Simulation summary

compound & case & functional & remark & result \\
\hline
Al substituting for Hf at the 180° domain wall on (010) in ferroelectric orthorhombic (Pca2_1) Hf₀.₅Zr₀.₅O₂ & with the tetragonal pattern kept and the polar layers in register, cations ordered in planes that alternate along c, at -2% biaxial strain across the polar axis, charge -1, defect at (0, 0, 0) of the non-polar parent's cell, one defect per 53 Å² of wall & LDA on r2SCAN+rVV10 geometries & not checked against measurements; the periodic cell distorts the wall's potential step; a lower state, in which the wall leaves or distant rows reverse, isn't counted; uncorrected for its images' field, which can attract the wall & binding energy to the wall (positive if they attract) 0.302 eV \\
pristine W(110) & bis(tert-butylimido)bis(dimethylamido)molybdenum adsorbed, 1.48 nm² periodic slab, gas held at 10 Pa & transition-state theory on optB88-vdW//r2SCAN+rVV10 & not checked against measurements & log10 of the equilibrium fractional coverage by the intact molecule, ignoring reactions (250 °C) 0.0 \\